compound, case, method, remark, result
amorphous In-Ga oxide (In:Ga = 2:1), "O atom (of a hydroxyl; neighbours In at 2.17 Å (which has 6 O), In at 2.20 Å (6 O), In at 2.27 Å (6 O); H at 0.974 Å; 0.97 Å from the defect) at an O vacancy holding two H (charge +2; as one H on metal and a hydroxyl; the missing O was bonded to 1 In and 2 Ga; nearest metals Ga at 2.0 Å, Ga at 2.1 Å, In at 2.4 Å, In at 3.0 Å and Ga at 3.7 Å)", DFT (r2SCAN), such values missed their lab check; a learned potential made the glass, ¹⁷O C_Q -5.56 MHz; electric field gradient asymmetry parameter 0.39
Si–N acid hydrolysis with H3O⁺(aq) at Si(NH2)2-NH in cyclo-Si(NH2)2NH(SiH2NH)3 (Si3N4 cluster model), "3 extra explicit H2O, [etchant] = 1 M, associative pathway", ωB97M-V/C-PCM//B3LYP-D4, "this method missed its lab check; the change with temperature is unreliable; probably overstates the barrier, as another protonated group would leave first; ωB97M-V's Si-N barriers are far below those from measured etch rates", log10 of the Eyring rate constant per bond (s⁻¹) at 80 °C and 1 M etchant 3.4; log10 of the Eyring rate constant per bond (s⁻¹) at 160 °C and 1 M etchant 5.1
amorphous Ga2O3, "O atom (bonded to 3 Ga; 2.99 Å from the defect) at an O vacancy (charge 0; the missing O was bonded to 3 Ga; nearest metals Ga at 1.4 Å, Ga at 1.8 Å, Ga at 2.2 Å, Ga at 2.8 Å and Ga at 3.0 Å)", DFT (r2SCAN), such values missed their lab check; a learned potential made the glass, ¹⁷O C_Q 4.51 MHz; electric field gradient asymmetry parameter 0.51
α-AlF3 (11-20) surface, "ligand transfer F* + HI → I* + HF, which hands I to a top Al atom (originally bonded to 5 F), in-plane supercell area: 1.39 nm2", transition-state theory on ωB97M-V//r²SCAN+rVV10, r2SCAN+rVV10 missed its lab check on barriers; the products lie above the transition state, "log10 of the rate of passing over the activation barrier in s⁻¹ per available site, gas reactant at 1 Torr, 150 °C 1.9; log10 of the rate of passing over the activation barrier in s⁻¹ per available site, gas reactant at 1 Torr, 250 °C 1.9; log10 of the rate of passing over the activation barrier in s⁻¹ per available site, gas reactant at 1 Torr, 350 °C 2.0; log10 of the rate constant (s⁻¹) from the adsorbed state at 150 °C 5.8; log10 of the rate constant (s⁻¹) from the adsorbed state at 250 °C 7.0; log10 of the rate constant (s⁻¹) from the adsorbed state at 350 °C 7.9"